Calculated properties

formula & system & functional & remark & ⁷¹Ga C_Q [MHz] \\
\hline
a-InGaZnO$_4$ (cooling rate 270 K/ps) & Ga atom (bonded to 4 O at 1.80 to 1.89 Å), defect-free, quenched sample 6 & r2SCAN with semicore states & such values missed their lab check; a learned potential made the glass & 22.2 \\